Simulation summary

r2SCANh predicts that LaHSe (P-6m2) has a calculated least direct gap of 3.34 eV, a density of 6.08 g/cm³ and an energy above competing phases of 18 meV/atom.

r2SCAN+rVV10 gives triclinic SnMo4Tc2Se8 (P-1, triclinic) a calculated least direct gap of 0.78 eV.

HSE06 hybrid DFT gives rhombohedral Bi4Ge3Se6S6 (R3c, rhombohedral) a calculated least direct gap of 2.22 eV.

HSE06 hybrid DFT predicts that SnO2 (Fd-3m) has a calculated least direct gap of 3.57 eV and a calculated band gap with spin-orbit coupling of 3.58 eV. Experiment gives SnO2 (P42/mnm) a band gap of 3.6 eV (0 K). Experiment gives SnO2 (rutile, P42/mnm) a band gap of 3.7 eV.